Formula	Symmetry	Case	Theory	Remark	Result
cubic Y2O3	Ia-3	Fe on Y's site, in its lowest form at each charge	DFT-r2SCAN	not checked against measurements	transition level above valence band (+1/0) 0.81 eV; pressure coefficient of the transition level's height above the valence band (+1/0) 17 meV/GPa; pressure coefficient of the transition level's depth below the conduction band (+1/0) 10 meV/GPa
bare CoSi2(111), ending in a Si-Co-Si trilayer	-	ordered monolayer of the thiol C10H5F17S (R-SH → RS* + ½ H2, R = 1H,1H,2H,2H-perfluorodecyl), 3.28 molecules per nm², 2 per cell	r²SCAN+rVV10 on rev-vdW-DF2 geometries	this kind of calculation missed its lab check; such changes were mostly too negative	change in work function on coating -0.19 eV
RuAl(110) with 1.0 F per nm² on its terrace	-	etch step *RuF + *F → RuF2(g) (the Ru is an adatom, and takes F from the terrace), 1.00 nm² cell	transition-state theory on rev-vdW-DF2//r²SCAN+rVV10	not checked against measurements; its electronic state is in doubt; r2SCAN+rVV10's magnetism here may be an artefact; the products lie above the transition state	log10 of the rate constant of crossing the barrier in s⁻¹ (25 °C) -3.9; log10 of the rate constant of crossing the barrier in s⁻¹ (250 °C) 3.1; log10 of the rate constant of crossing the barrier in s⁻¹ (600 °C) 6.7
H-Ge(110) surface with each top Ge atom singly terminated	-	etch step (*Ge)(*GeH)2Ge(OCH3) + H2O(g) → (*Ge)(*GeH)Ge(OCH3)(OH) + *GeH2 (H2O breaking the Ge-Ge chain bond), lateral cell size: 1.36 nm²	r²SCAN+rVV10	this method missed its lab check on barriers	activation barrier (from the adsorbed state) 2.03 eV; transition-state energy (relative to the separated reactants) 1.74 eV; reverse barrier 0.84 eV; overall barrier (largest rise from any state to a later one) 2.03 eV